First-principles data

gas-phase protolysis Nb((CH3)3CN)(N(CH3)2)3 + CH3CH(CH3)OH → Nb(CH3CH(CH3)O)((CH3)3CN)(N(CH3)2)2 + HN(CH3)2 | PBE0-D3(BJ)//ωB97X-D3(BJ) (remark: the same calculation in ωB97M-V missed its lab check on transition metals' reaction enthalpies) | reaction enthalpy at 298 K: -61.9 kJ/mol
reaction HCl* → Cl* + H* on Ru/Si-terminated CsCl-type RuSi(110) precovered with 8.2 Cl per nm², supercell area of 0.97 nm² | r2SCAN+rVV10//rev-vdW-DF2 (remark: not checked against measurements; the surface itself rearranges; the layer rearranges into a higher form than its reference, and a lower one may exist; the layer rearranges into a lower form than its reference; the layer has a lower arrangement that the search missed; the search may have missed a lower arrangement of the layer) | reaction energy (each species adsorbed separately): 0.17 eV
the gas-phase abstraction HfI4 + SiCl3 → HfI3 + SiCl3I | CCSD(T)//ωB97X-D3(BJ) (remark: the same calculation in ωB97M-V missed its lab check on transition metals' reaction enthalpies; strong spin-orbit coupling is left out) | reaction enthalpy at 298 K: 52.0 kJ/mol
GaMe3 adsorbed on graphite(0001), adsorbed without dissociation, 0.77/nm² | rev-vdW-DF2//r2SCAN+rVV10 (remark: not checked against measurements) | adsorption energy (negative if bound): -0.51 eV
α-Al2O3 (R-3c), substitutional arsenic impurity at the oxygen site, μ_tot(q = +1) = 0 μB, μ_tot(q = 0) = 1 μB | DD-r2SCAN | transition level above valence band (+1/0): 4.78 eV | transition level below conduction band (+1/0): 5.37 eV
Si(110) surface with each topmost Si atom bonded to one H atom, etch step (*Si)(*SiH)Si(OH)2 + H2O(g) + H2O(g) → (*SiH)Si(OH)3 + *SiH + H2O(g) (H2O breaking the Si-Si back bond, with a second H2O as the proton's relay; once the site has reacted with 1 H2O), cell area 1.25 nm² | r2SCAN+rVV10 (remark: its k-points omit Γ, so the gap may be too wide) | highest occupied level of the slab (before the step, relative to vacuum): -5.18 eV | lowest unoccupied level of the slab (before the step, relative to vacuum): -3.14 eV | highest occupied level of the slab (after the step, with any gaseous product gone, relative to vacuum): -5.14 eV | lowest unoccupied level of the slab (after the step, with any gaseous product gone, relative to vacuum): -3.03 eV
Ag (Fm-3m), Al_Ag at the (111) CTB, with respect to the same site in the bulk | PBEsol on rescaled r2SCAN geometries (VASP) (remark: not checked against measurements) | site energy (0.0 Å from the fault's middle, in hexagonal stacking): -0.027 eV | site energy (2.4 Å from the fault's middle, in cubic stacking): -0.008 eV
H-terminated Ge(001)-(2×1) except at the reaction site, reaction SiH2CH3* + H* → SiH2* + CH4(g) (elimination from an adsorbed fragment; the group's CH3 leaves with the other site's H) at neighbouring atoms of two dimers in one row (Ge-SiH2CH3 and Ge-H), 2.56 nm² supercell | rev-vdW-DF2//r2SCAN+rVV10 (remark: not checked against measurements; a lower path may exist; a spin crossing wasn't calculated; a state with two lone dangling bonds may have a lower, spin-polarized form) | activation barrier: 2.24 eV
substitutional N on an O site near the amorphous Al2O3/amorphous InGa3Zn2O8 interface, interface 1, depth 5.2 Å into a-Al2O3, 4 aluminum neighbors | TASK (remark: one site in one model; not converged with the cell's size; the same calculation in HSE06 missed its lab check) | transition level above valence band of amorphous InGa3Zn2O8 (+1/0): 0.50 eV
periodic (111) heterostructure of alternating B1-phase MgO and ZnO layers, fully relaxed P-3m1 cell, repeat of 2 + 1 cation layers | DFT (PBEsol) (remark: not checked against measurements) | lowest zone-center optical phonon (24-atom cell, no LO-TO splitting): 133 cm-1 | highest zone-center optical phonon (24-atom cell, no LO-TO splitting): 614 cm-1
bixbyite In2O3 (Ia-3), silicon-molybdenum pair (Si_In–Mo_In), charge +2, C1 symmetry, atom: the defect's Si, with 4 O as neighbours | DFT (r2SCAN) | single-atom (Einstein) wavenumber (stiffest axis, with all other atoms held): 583 cm-1 | single-atom (Einstein) wavenumber (middle axis, with all other atoms held): 562 cm-1 | single-atom (Einstein) wavenumber (softest axis, with all other atoms held): 508 cm-1
GaN, beryllium-aluminum pair (Be_i–Al_Ga), charge +2, atom: Al with 4 N at 1.83 to 1.95 Å and 1 Be at 2.24 Å, part of the defect | DFT (r2SCAN) | Bader charge of Al (ground state): 2.40 e